Simulation summary

r2SCAN+rVV10 gives the etch step *Al + *NH + HF(g) + HF(g) → *Al-F + *NH-H + HF(g) (HF splitting its H-F bond over Al and NH, with a second HF as the proton's relay) on AlN(10-10), with one OH on each top Al and one H on each top N (0.93 nm² cell) (remark: the surface is metastable, as it has a lower form) a zero-point vibrational energy (ZPVE) correction to the coadsorption energy of the two unreacted molecules of 0.14 eV.